DFT results

tetragonal Al$_{4}$MgPd$_{3}$Y$_{2}$ in P-4m2, no. 115, neutral interstitial Kr, 30-atom cell
functional: HSE06
density of states within about 0.4 eV of the Fermi level: 0.402 states/eV per atom

Ca4Ag2ZnGa in R-3m, Au substituting for Ag, 1 in 8
functional: r2SCAN
density of states within about 0.4 eV of the Fermi level: 0.585 states/eV per atom

tetragonal Cu$_{2}$Si$_{4}$TiZr in P4mm, no. 99, neutral Si on the Cu site, 32-atom cell
functional: r2SCAN
density of states within about 0.4 eV of the Fermi level: 0.246 states/eV per atom

monoclinic CoGe$_{2}$ScZr in C2/m, no. 12, neutral interstitial Zr, 30-atom cell
functional: HSE06
density of states within about 0.4 eV of the Fermi level: 0.357 states/eV per atom

orthorhombic AlNZr$_{3}$ in Cmcm, no. 63, W replacing Zr (15-fold site), 1 in 18
functional: SOGGA
density of states within about 0.4 eV of the Fermi level: 0.559 states/eV per atom

tetragonal Ca$_{2}$IrLaSr in P4/mmm, no. 123, neutral Ca on the Sr site, 30-atom cell
functional: rev-vdW-DF2
density of states within about 0.4 eV of the Fermi level: 0.749 states/eV per atom

orthorhombic La$_{3}$OZn in Imma, no. 74, neutral La on the Zn site, 30-atom cell
functional: LDA
density of states within about 0.4 eV of the Fermi level: 0.738 states/eV per atom

4H-Ag in P63/mmc
functional: r2SCAN+SOC
density of states within about 0.4 eV of the Fermi level: 0.265 states/eV per atom

tetragonal PbTa$_{15}$W$_{16}$ in I4mm, no. 107
functional: HSE06
density of states within about 0.4 eV of the Fermi level: 0.572 states/eV per atom

orthorhombic Cu$_{3}$La$_{2}$Pd in Fmmm, no. 69, neutral vacant La site (next to 8 Cu and 4 Pd), 36-atom cell
functional: r2SCAN
density of states within about 0.4 eV of the Fermi level: 0.569 states/eV per atom

tetragonal InIr$_{2}$W in P4/mmm, no. 123, Al replacing In, 1 in 8
functional: PBEsol
density of states within about 0.4 eV of the Fermi level: 0.465 states/eV per atom

tetragonal AuHf$_{2}$Ta in P4/mmm, no. 123, neutral Au on the Ta site, 32-atom cell
functional: vdW-DF3-opt1
density of states within about 0.4 eV of the Fermi level: 0.926 states/eV per atom

hexagonal AuBPd$_{3}$Y in P6/mmm, no. 191, Lu replacing Y (18-fold site), 1 in 6
functional: PBEsol
density of states within about 0.4 eV of the Fermi level: 0.369 states/eV per atom

rhombohedral InPd$_{4}$Sc$_{2}$Y in R-3m, no. 166, neutral Y on the In site, 32-atom cell
functional: r2SCAN+rVV10
density of states within about 0.4 eV of the Fermi level: 0.570 states/eV per atom

triclinic PPd$_{8}$Si$_{2}$ in P-1, no. 2, neutral Pd on the Si site, 33-atom cell
functional: r2SCAN+SOC
density of states within about 0.4 eV of the Fermi level: 0.408 states/eV per atom

rhombohedral Al$_{7}$Ba$_{3}$Mg$_{2}$ in R-3m, no. 166
functional: PBEsol
density of states within about 0.4 eV of the Fermi level: 0.465 states/eV per atom

orthorhombic NbRu$_{2}$Ta$_{3}$W$_{2}$ in Pmm2, no. 25, neutral Nb on the W site, 32-atom cell
functional: r2SCAN
density of states within about 0.4 eV of the Fermi level: 0.504 states/eV per atom

D88 Si$_{3}$Ti$_{5}$, Cd replacing Ti (15-fold site), 1 in 20
functional: r2SCAN+SOC
density of states within about 0.4 eV of the Fermi level: 0.638 states/eV per atom

tetragonal GeIn$_{7}$Sr$_{2}$ in P-4m2, no. 115, neutral interstitial Sr, 30-atom cell
functional: HSE06
density of states within about 0.4 eV of the Fermi level: 0.329 states/eV per atom

tetragonal CoIrLaSi$_{2}$ in I-4m2, no. 119
functional: optB86b-vdW
density of states within about 0.4 eV of the Fermi level: 0.596 states/eV per atom

tetragonal Ca$_{11}$Sr in P4/mmm, no. 123
functional: AM05
density of states within about 0.4 eV of the Fermi level: 1.128 states/eV per atom

tetragonal Nb$_{2}$ScSi$_{2}$ in P4/mbm, no. 127, neutral vacant Si site, 30-atom cell
functional: HSE06
density of states within about 0.4 eV of the Fermi level: 0.469 states/eV per atom

L12 FePd$_{3}$ in Pm-3m, no. 221
functional: MS-PBEl
density of states within about 0.4 eV of the Fermi level: 0.814 states/eV per atom
spin polarisation near the Fermi level: -42.45 %
largest spin moment on one atom: 3.456 μB
lab value: ordered moment 2.73 μB (Cu3Au type, for Fe, 300 K, neutron diffraction and magnetization)

monoclinic AgLa$_{2}$Zn in Pm, no. 6
functional: HSE06
density of states within about 0.4 eV of the Fermi level: 0.886 states/eV per atom